Crystal & Space group & Method & Total (electronic + ionic) dielectric constant \\
\hline
ordered Mg0.5Zn0.5O & Pmc21 & DFT-PBE & 7.7 \\